Calculated properties

## SiH2Cl2(a) → SiHCl2(a) + H(a) on the Si-terminated (111) face of NiSi2
harmonic transition-state theory on optB88-vdW//rev-vdW-DF2 results
remark: the same calculation in rev-vdW-DF2 missed its lab check on barriers
log10 of the forward rate constant in s⁻¹ (200 °C): 7.0
log10 of the forward rate constant in s⁻¹ (300 °C): 7.8
log10 of the forward rate constant in s⁻¹ (400 °C): 8.4
log10 of the backward rate constant in s⁻¹ (300 °C, per site at unit coverages): 1.9
log10 of the reaction probability per collision from the gas (300 °C): -4.3

## surface reaction RhCl(PF3)2(ads) + SiH3(ads) → Rh(PF3)2(ads) + SiH3Cl(ads) on the Si-terminated (011) surface of MnP-type RhSi (lattice parameters b < a < c)
harmonic transition-state theory on rev-vdW-DF2 results
remark: this method missed its lab check on barriers
log10 of the forward rate constant in s⁻¹ (200 °C, per site at unit coverages): 3.3
log10 of the forward rate constant in s⁻¹ (300 °C, per site at unit coverages): 5.0
log10 of the forward rate constant in s⁻¹ (400 °C, per site at unit coverages): 6.2
log10 of the backward rate constant in s⁻¹ (300 °C, per site at unit coverages): 9.6

## the reaction hfac* + O* → CF3C(O)CC(CF3)O* + OH* on Ir(211), hfac: hexafluoroacetylacetonate
harmonic transition-state theory on r²SCAN+rVV10//rev-vdW-DF2 results
remark: the same calculation in rev-vdW-DF2 missed its lab check on barriers; a much lower path may exist
log10 of the forward rate constant in s⁻¹ (200 °C, per site at unit coverages): -5.1
log10 of the forward rate constant in s⁻¹ (300 °C, per site at unit coverages): -1.9
log10 of the forward rate constant in s⁻¹ (400 °C, per site at unit coverages): 0.4
log10 of the backward rate constant in s⁻¹ (300 °C, per site at unit coverages): -1.8

## bond-breaking step that turns adsorbed CH3CH into adsorbed CH2CH plus hydrogen adatom on Al/Sc-terminated Al3Sc(111)
harmonic transition-state theory on r²SCAN+rVV10//rev-vdW-DF2 results
remark: the same calculation in rev-vdW-DF2 missed its lab check on barriers
log10 of the forward rate constant in s⁻¹ (200 °C): 2.4
log10 of the forward rate constant in s⁻¹ (300 °C): 4.3
log10 of the forward rate constant in s⁻¹ (400 °C): 5.6
log10 of the backward rate constant in s⁻¹ (300 °C, per site at unit coverages): 8.0

## bond-breaking step that turns adsorbed SiClF into adsorbed SiCl plus fluorine adatom on Co/Si-terminated CoSi(100)
harmonic transition-state theory on RPBE//rev-vdW-DF2 results
log10 of the forward rate constant in s⁻¹ (200 °C): 6.6
log10 of the forward rate constant in s⁻¹ (300 °C): 7.7
log10 of the forward rate constant in s⁻¹ (400 °C): 8.5
log10 of the backward rate constant in s⁻¹ (300 °C, per site at unit coverages): 9.3

## COH(a) → CO(a) + H(a) on the Si-terminated (110) face of Mo5Si3
harmonic transition-state theory on optB88-vdW//rev-vdW-DF2 results
remark: the same calculation in rev-vdW-DF2 missed its lab check on barriers
log10 of the forward rate constant in s⁻¹ (200 °C): 3.4
log10 of the forward rate constant in s⁻¹ (300 °C): 5.1
log10 of the forward rate constant in s⁻¹ (400 °C): 6.3
log10 of the backward rate constant in s⁻¹ (300 °C, per site at unit coverages): -3.9

## reaction NH2* + O* → NH* + OH* on the Co(0001) surface
harmonic transition-state theory on optB88-vdW//rev-vdW-DF2 results
remark: the same calculation in rev-vdW-DF2 missed its lab check on barriers
log10 of the forward rate constant in s⁻¹ (200 °C, per site at unit coverages): 4.8
log10 of the forward rate constant in s⁻¹ (300 °C, per site at unit coverages): 6.2
log10 of the forward rate constant in s⁻¹ (400 °C, per site at unit coverages): 7.2
log10 of the backward rate constant in s⁻¹ (300 °C, per site at unit coverages): 4.9

## HCOOH* dissociation to HCOO* + H* on CO/Ru(0001) with 9.8 CO species/nm², in-plane cell area 1.02 nm²
harmonic transition-state theory on r²SCAN+rVV10//rev-vdW-DF2 results
remark: the same calculation in rev-vdW-DF2 missed its lab check on clean surfaces' barriers
log10 of the forward rate constant in s⁻¹ (200 °C): 6.0
log10 of the forward rate constant in s⁻¹ (300 °C): 7.2
log10 of the forward rate constant in s⁻¹ (400 °C): 8.0
log10 of the backward rate constant in s⁻¹ (300 °C, per site at unit coverages): 2.0